| formula | symmetry | system | expt. | functional | remark | result |
|---|---|---|---|---|---|---|
| Ca2Au3InGa4 | P-4m2 | Tl substituting for In, 1 in 4 | - | DFT (r2SCAN) | - | density of states N(E) averaged over approximately EF ± 0.4 eV 0.362 states/eV per atom |
| CuIr2Sc3 | Cmmm, No. 65 | - | - | DFT-PBEsol | - | V/N 16.3 Å3/atom |
| Zr2PdAl | P4/mmm | (110) surface, 4.2 Å film | - | DFT (r2SCAN) | - | γ_surf 1.63 J/m² |
| Tl2PtCl4Br2 | I4/mmm | (101) surface, 11.4 Å film | - | HISS | - | theoretical smallest direct gap 3.347 eV |
| CN3Nb2Ti2 | P4mm, No. 99 | - | - | SG4 | - | density of states N(E) averaged over approximately EF ± 0.4 eV 0.424 states/eV per atom |
| Hf3S5Se3Zr | P3m1, No. 156 | - | - | B3LYP | - | theoretical maximum bandgap in the neighbourhood of the Fermi energy 1.239 eV; theoretical highest occupied to lowest unoccupied eigenvalue gap 1.239 eV |
| Pt2Cu3 | C2/m | neutral Pt vacancy, 30-atom cell, Pt-rich | - | hybrid DFT (HSE06) | doubtful: it includes the strain energy of another functional's geometry | formation energy 1.20 eV |
| Cd2Mg3O6Zn | Cm, No. 8 | - | - | DFT-PBEsol | - | mean nearest-neighbour (NN) distance of zinc for a coordination number of 4 1.989 angstrom; mean nearest-neighbour (NN) distance of magnesium for a coordination number of 4 1.981 angstrom |
| CoIr3Ru(1 0 0) slab | C2/m, No. 12 | t_film = 9.7 Å | - | PBEsol+DMFT | - | largest local d moment surviving at long times in the paramagnet 0.917 μB; max. d-shell μ_inst 1.692 μB; quasi-particle mass in units of the bare band mass 1.576 |
| CNSc4Se2 | P2/m, No. 10 | - | - | hybrid DFT (HSE06) | - | density of states N(E) averaged over approximately EF ± 0.4 eV 0.235 states/eV per atom |
| AgO | P42/mmc, No. 131 | - | AgO (P21/c): density = 7.5 g/cm³ (298 K) | DFT (r2SCAN) | - | lattice parameter a 3.235 angstrom; unit cell dimension c 5.547 angstrom; ρ_calc 7.086 g/cm³; mean NN distance 2.131 angstrom; mean nearest-neighbour (NN) distance of silver for a coordination number of 4 2.131 angstrom |
| TiMo2SiC4 | P3m1 | (11-20) surface, 8.3 Å film | - | hybrid DFT (HSE06) | doubtful: this k-mesh is coarse for a metal | electron affinity (EA) 4.02 eV |